{"formula": "hydroxylated m-ZrO2(-111) with 4.5 bridging OH/nm²", "case": "band of the O-H stretch of OH bonded to Hf and two Zr (one mode per cell) at the reacting site before the step O-HfCl3* + H2O → O-HfCl2(OH)* + HCl (earlier: HfCl4 binds at O-H and loses Cl as HCl), cell covering 1.3 square nanometres", "xc": "rev-vdW-DF2", "average length of the stretching bonds [Å]": 0.978}
{"formula": "zircon (ZrSiO4)", "case": "La_Zr–v_O center, charge -2, spin 1/2, about Cs symmetry, nucleus: O with 1 Si at 1.69 Å and 2 Zr at 2.11 to 2.32 Å, 2.32 Å from the atom with the most spin", "xc": "HSE06", "¹⁷O isotropic hyperfine coupling constant [MHz]": 10.2, "anisotropic part b of the ¹⁷O hyperfine interaction (A∥ = a_iso + 2b) [MHz]": 1.06, "oxygen-17 quadrupole coupling constant (QCC) [MHz]": -2.51, "η_EFG": 0.52, "atomic spin population (Voronoi partitioning) [electrons]": 0.005, "site-projected net spin of s character (PAW sphere) [electrons]": -0.001}